Simulation summary

cerium cobalt carbide CeCoC<sub>2</sub> (space group Cc), (010) slab, 7.8-Å-thick slab by DFT-PBEsol → surface energy 1.55 J/m2
YBO<sub>2</sub>Se (100) (space group Cmc2<sub>1</sub>), 8.4-Å-thick slab by DFT (LDA) (remark: doubtful: it includes the strain energy of another functional's geometry) → surface energy 0.52 J/m2
Nb2Co2GaSb (space group I-42d), (110) surface, 8.2 Å film by SevenNet-l3i5+D3(BJ) (machine-learned potential) → surface energy 2.13 J/m2
cubic mercuric fluoride (110), 15.7-Å-thick slab by BEEF-vdW (remark: doubtful: it includes the strain energy of another functional's geometry) → surface energy 0.40 J/m2
Heusler GaNi<sub>2</sub>Nb (110), 8.4-Å-thick slab by WC (remark: doubtful: it includes the strain energy of another functional's geometry) → surface energy 2.05 J/m2
ordered Ba<sub>0.5</sub>Sr<sub>0.25</sub>Ca<sub>0.25</sub> (110) (space group P4mm), 6.8-Å-thick slab by DFT-PBEsol → surface energy 0.39 J/m2
Sr-Cu-Zn-Ga compound SrCuZn<sub>2</sub>Ga (space group Imm2), (100) slab, 8.5-Å-thick slab by DFT-HSE06 (remark: doubtful: it includes the strain energy of another functional's geometry) → surface energy 0.86 J/m2
Cu2AsSe2S (space group Cmc21), (010) surface, 3.7 Å film by DFT (LDA) (remark: doubtful: it includes the strain energy of another functional's geometry) → surface energy 0.37 J/m2